First-principles data

When SnGe₂SSe₂ in P3m1 is calculated with PET-OMAD-S (machine-learned potential), the lowest ω_opt(Γ) (< 0 if imaginary) is 61.22 1/cm.
We ran PET-MAD-S 1.6 (machine-learned potential) on ZrMoN₂ (zirconium molybdenum nitride) in P6̄m2 and found that its lowest ω_opt(Γ) (< 0 if imaginary) is 147.7 1/cm.